At the r2SCAN molecular dynamics level, one impact of a neutral 14 eV Ar atom on (0001) face of graphite (incident at 60° from the normal, on a line that passes 1.74 Å from C at the top and 1.03 Å from C at the top, slab at 0 K) (remark: one trajectory, not a mean) shows a max. Ar depth relative to the highest host atom (positive below, negative above) of -1.91 Å, a distance of closest approach between the projectile and any C atom of 2.19 Å and a peak recoil kinetic energy of any single C atom in the slab of 0.74 eV. At the r2SCAN molecular dynamics level, one impact of a neutral 25 eV Ar atom on (100)-oriented Si$_{0.5}$Ge$_{0.5}$ (2×1 surface reconstruction, termination of 1 Cl/dimer atom) (incident along the normal, aimed at a point 0.1 Å from the middle of the widest gap between the top atoms, on a line that passes 1.85 Å from Ge 1.2 Å below the top and 0.23 Å from Ge 2.5 Å below the top, slab at 0 K) (remark: one trajectory, not a mean) shows a max. Ar depth relative to the highest host atom (positive below, negative above) of 1.17 Å, a distance of closest approach between the projectile and any Cl atom of 2.65 Å, a distance of closest approach between the projectile and any Ge atom of 1.60 Å, a distance of closest approach between the projectile and any Si atom of 3.23 Å, a peak recoil kinetic energy of any single Si atom in the slab of 0.78 eV and a peak recoil kinetic energy of any single Ge atom in the slab of 11.67 eV. According to RPBE molecular dynamics, one impact of a neutral 25 eV Ar atom on fluorinated (-111) surface of monoclinic HfO$_2$ with 18.3 fluorine atoms per square nanometer (incident along the normal, aimed at a point 0.1 Å from the highest atom, which is F, on a line that passes 0.08 Å from F 1.8 Å above the top and 0.69 Å from Hf at the top, slab at 0 K) (remark: not checked against measurements; the slab relaxed to another structure in this functional; one trajectory, not a mean) has a max. Ar depth relative to the highest host atom (positive below, negative above) of -2.01 Å and a greatest recoil energy of any of the slab's atoms of 13.12 eV. At the r2SCAN molecular dynamics level, one impact of a neutral 35 eV Ar atom on rearranged form of amorphous SiO2 with F (incident along the normal, on a line that passes 0.56 Å from F 1.4 Å below the top and 0.92 Å from Si 2.3 Å below the top, slab at 0 K) (remark: one trajectory, not a mean; a learned potential made the glass) shows a max. Ar depth relative to the highest host atom (positive below, negative above) of 1.44 Å, a distance of closest approach between the projectile and any F atom of 1.52 Å, a distance of closest approach between the projectile and any O atom of 2.13 Å and a distance of closest approach between the projectile and any Si atom of 1.76 Å.